* Mg2CdZnS2O2 in Pm, substitutional N on the O site (next to 2 Mg), 25% N-doped: r2SCAN (remark: doubtful) largest atomic spin magnetic moment 0.534 Bohr magnetons
* rock salt nickelous oxide: LDA (remark: not the ground state; doubtful) largest atomic spin magnetic moment 0.001 Bohr magnetons [measured: ordered moment 2 μB (rock salt, for Ni)]
* divanadium pentoxide (V2O5) in Pnma, substitutional Cl on the O site (site 2 of 4), substitution level 1/20: PBE (remark: doubtful) largest atomic spin magnetic moment 0.780 Bohr magnetons
* ilmenite-type nickel titanium trioxide: LDA+U (remark: not the ground state) largest atomic spin magnetic moment 1.647 Bohr magnetons [measured: ordered moment 2.25 μB (ilmenite, for Ni)]